SrAg2P4 [I4/mmm]; mBEEF; density of states within about 0.2 eV of the Fermi level: 0.324 states/eV per atom
YAlOSe₂ [P4/nmm]; AM05; volume: 18.8 Å³ per atom